Pm-3m KMgF3(100) on I4/mmm Sr2TiO4(001) | r²SCAN+rVV10 with HSE06 band edges | valence-band offset (KMgF3 minus Sr2TiO4) -3.61 eV | conduction-band offset (KMgF3 minus Sr2TiO4) 2.65 eV
LiF(100) deposited on GaP(100) | r²SCAN+rVV10 with HSE06 band edges | valence-band offset (LiF minus GaP) -5.47 eV | conduction-band offset (LiF minus GaP) 4.17 eV
ScF3(100) deposited on orthorhombic CsPbBr3(010) | r²SCAN+rVV10 with HSE06 band edges | valence-band offset (ScF3 minus CsPbBr3) -4.54 eV | conduction-band offset (ScF3 minus CsPbBr3) 2.59 eV
SiC(110) [F-43m] deposited on LaYO3(001) | r²SCAN+rVV10 with HSE06 band edges | valence-band offset (SiC minus LaYO3) 1.87 eV | conduction-band offset (SiC minus LaYO3) -2.26 eV
BiOCl(001) deposited on Bi2SiO5(100) | r²SCAN+rVV10 with HSE06 band edges | valence-band offset (BiOCl minus Bi2SiO5) -0.418 eV | conduction-band offset (BiOCl minus Bi2SiO5) -0.792 eV
cubic ZnS(100) deposited on t-ZrO2(100) | r²SCAN+rVV10 with HSE06 band edges | valence-band offset (ZnS minus ZrO2) 2.15 eV | conduction-band offset (ZnS minus ZrO2) -0.143 eV
CaS(100) deposited on SrSnO3(010) | r²SCAN+rVV10 with HSE06 band edges | valence-band offset (CaS minus SrSnO3) 1.76 eV | conduction-band offset (CaS minus SrSnO3) 1.58 eV
RbLuO2(10-14) deposited on RbTmO2(10-14) | r²SCAN+rVV10 with HSE06 band edges (remark: 4f levels left out) | valence-band offset (RbLuO2 minus RbTmO2) -0.152 eV | conduction-band offset (RbLuO2 minus RbTmO2) -0.0986 eV
Pnma CaZrO3(010) on Fd-3m Si(110) | r²SCAN+rVV10 with HSE06 band edges | valence-band offset (CaZrO3 minus Si) -3.72 eV | conduction-band offset (CaZrO3 minus Si) 0.802 eV
HfO2(011) [Pbca] deposited on LiCoO2(0001) | r²SCAN+rVV10 with HSE06 band edges | valence-band offset (HfO2 minus LiCoO2) -0.614 eV | conduction-band offset (HfO2 minus LiCoO2) 1.14 eV
monoclinic Al2O3(100) deposited on AlAs(100) | r²SCAN+rVV10 with HSE06 band edges | valence-band offset (Al2O3 minus AlAs) -3.86 eV | conduction-band offset (Al2O3 minus AlAs) 0.798 eV
MgS(100) deposited on Bi2TeO6(010) | r²SCAN+rVV10 with HSE06 band edges | valence-band offset (MgS minus Bi2TeO6) 0.691 eV | conduction-band offset (MgS minus Bi2TeO6) 1.56 eV
MgF2(100) deposited on HfS2(0001) | r²SCAN+rVV10 with HSE06 band edges | valence-band offset (MgF2 minus HfS2) -4.25 eV | conduction-band offset (MgF2 minus HfS2) 3.54 eV
Si(111) deposited on Al5C3N(0001) | r²SCAN+rVV10 with HSE06 band edges | valence-band offset (Si minus Al5C3N) 0.808 eV | conduction-band offset (Si minus Al5C3N) -0.377 eV
hexagonal ZnS(10-10) [4H polytype] deposited on Cu3AsS4(010) | r²SCAN+rVV10 with HSE06 band edges | valence-band offset (ZnS minus Cu3AsS4) -0.967 eV | conduction-band offset (ZnS minus Cu3AsS4) 1.51 eV
KMgF3(110) deposited on BaF2(111) | r²SCAN+rVV10 with HSE06 band edges | valence-band offset (KMgF3 minus BaF2) -0.652 eV | conduction-band offset (KMgF3 minus BaF2) 0.311 eV